Computed values

fluorinated wurtzite ZnO(0001), with 5.6 bridging F per nm², etch step *ZnF2 + HCl(g) → *ZnF2-Cl + H (on 1 F) (HCl splitting its H-Cl bond), computational cell spanning 1.08 nm² in the surface plane
functional: r²SCAN+rVV10
remark: other bonds change too; the polar slab has an unscreened field; the product isn't quite the equation's
zero-point energy difference, product minus isolated reactants: 0.11 eV